Simulation summary

Compound  Symmetry  Theory  Remark  Result
strontium dioxide (SrO2)  Pnma  r2SCAN meta-GGA  -  bulk modulus −V(∂P/∂V) 70.4 GPa
cobalt dihydroxide (Co(OH)2)  C2/m  r²SCAN+U+rVV10  -  CBM effective mass 0.44 mₑ
Mg2VWO6  P1  r²SCAN+U  -  magnetic moment per atom 0.30 Bohr magnetons per atom
CsMnInBr4  P21/m  HSE06 hybrid DFT  -  computed direct gap Eg^dir 3.47 eV
Ba2NiPuO6  Fm-3m  r²SCAN+U  -  Ni atomic magnetic moment μ(Ni) 1.61 μ_B; Pu atomic magnetic moment μ(Pu) 2.34 μ_B; O atomic magnetic moment μ(O) -0.07 μ_B
La2ScIr4Si3  P-4m2  r2SCAN meta-GGA  metallic, and in good metals electrons carry most of the heat  bulk-to-shear modulus ratio 2.52; longitudinal elastic wave velocity (vl) 4.80 km s⁻¹; speed of sound (transverse waves) 2.44 km s⁻¹; Debye sound velocity vD 2.74 km s⁻¹; Debye temperature 309 K; minimum phonon thermal conductivity 0.77 W/m-K
YPt2Si  Cmcm  r2SCAN meta-GGA  -  DOS at EF 0.29 per eV per atom
Zr5Sn3S  P63/mcm  r2SCAN meta-GGA  -  lightness (L*) 74; a* 3; CIELAB b* 2; CIELAB chroma C* 3
ScZnSi  Pnma  r2SCAN meta-GGA  -  Sc 3d orbital occupancy per atom 2.1; band center ε_3d − EF of occupied Sc states -2.08 eV; Zn 3d orbital occupancy per atom 9.9; band center ε_3d − EF of occupied Zn states -8.02 eV; Si 3p orbital occupancy per atom 3.7; band center ε_3p − EF of occupied Si states -3.35 eV
KLiNpCl5  C2/c  r²SCAN+rVV10  -  saturation magnetic polarisation Js 0.20 T
La2Pd3AgGe4  P-4m2  r2SCAN meta-GGA  -  atomic volume 19.8 Å³/atom
HfTaW  Imma  r2SCAN meta-GGA  -  bulk modulus K 196 GPa
MgNi2O4  I41/a  r²SCAN+U  -  11 component of the elastic stiffness tensor in Voigt notation 273 GPa; 12 component of the elastic stiffness tensor in Voigt notation 94.8 GPa; 13 component of the elastic stiffness tensor in Voigt notation 158 GPa; 33 component of the elastic stiffness tensor in Voigt notation 234 GPa; 44 component of the elastic stiffness tensor in Voigt notation 101 GPa; 66 component of the elastic stiffness tensor in Voigt notation 38.5 GPa
SrAg6As2  P4/mmm  r2SCAN meta-GGA  -  atomic volume 20.0 Å³/atom
LaPdPtGe2  P4/nmm  r2SCAN meta-GGA  metallic, and in good metals electrons carry most of the heat  bulk-to-shear modulus ratio 2.87; longitudinal elastic wave velocity (vl) 4.34 km s⁻¹; speed of sound (transverse waves) 2.12 km s⁻¹; Debye sound velocity vD 2.38 km s⁻¹; Debye temperature 263 K; minimum phonon thermal conductivity 0.66 W/m-K
MnNi6Zn3  P21/m  r2SCAN meta-GGA  -  saturation magnetic polarisation Js 0.58 T; spin polarisation at the Fermi level -30 %
La2CoAgC  P4/mmm  r2SCAN meta-GGA  -  EFG tensor eigenvalue Vzz for La -29.4 ×10²¹ V/m²; quadrupole asymmetry parameter for lanthanum 0.19; unsigned quadrupole coupling constant (QCC) of La 146 MHz; highest La NQR frequency 31.3 MHz; EFG tensor eigenvalue Vzz for Co -8.19 ×10²¹ V/m²; quadrupole asymmetry parameter for cobalt 0.00
RbSm2Ag3Se5  Cmcm  r²SCAN+rVV10  -  b-axis electron effective mass 0.21 mₑ; electron effective mass along c 0.25 mₑ; a-axis electron effective mass 0.26 mₑ
Sr2MgCuZn2  Ibam  r2SCAN meta-GGA  -  EFG tensor eigenvalue Vzz for Zn -1.60 ×10²¹ V/m²; quadrupole asymmetry parameter for zinc 0.84; unsigned quadrupole coupling constant (QCC) of Zn 4.71 MHz; highest Zn NQR frequency 1.28 MHz
Ti3Pt4Sb4  I-42m  r2SCAN meta-GGA  -  bulk modulus K 134 GPa
NaErO2  C2/c  r2SCAN meta-GGA  -  mean Bader charge on sodium atoms 0.86 e; mean Bader charge on erbium atoms 2.12 e; mean Bader charge on oxygen atoms -1.49 e
Ba3RhO6  C2/m  r2SCAN meta-GGA  -  avg. spin mag. moment per Rh (own + induced) 3 μ_B
KEu2Cd2Sb3  Pnma  r²SCAN+rVV10  -  atomic volume 30.1 Å³/atom
Y4PSeS2  P2/m  r2SCAN meta-GGA  -  ΔHf -2.15 eV atom⁻¹
AgPuMo2O8  I-4  r2SCAN meta-GGA  -  saturation magnetic polarisation Js 0.36 T
ScAuZn  P-6m2  r2SCAN meta-GGA  -  unsigned quadrupole coupling constant (QCC) of Zn 34.0 MHz; highest Zn NQR frequency 10.2 MHz
zinc tin trioxide (ZnSnO3)  R-3c  r2SCAN meta-GGA  -  energy offset between the first and second valence bands 0.00 eV
Ca2Ni2Ge2N  C2/m  r2SCAN meta-GGA  -  N 2p orbital occupancy per atom 4.5; band center ε_2p − EF of occupied N states -4.08 eV
ordered Cs0.5Na0.5InI2  P2/m  r²SCAN+rVV10  -  computed energy band gap 2.09 eV
CaPdZn2Ge  Imm2  r2SCAN meta-GGA  -  atomic volume 18.6 Å³/atom
YFe4Al  F-43m  r²SCAN + spin-orbit coupling  -  spin contribution to the magnetization 1.22 T
Ba2CoO4  Cmcm  r²SCAN+U  -  ΔHf -2.14 eV atom⁻¹